Calculated properties

r2SCAN gives YbCmS3 in Cmcm a cell volume per atom of 22.9 Å³/atom.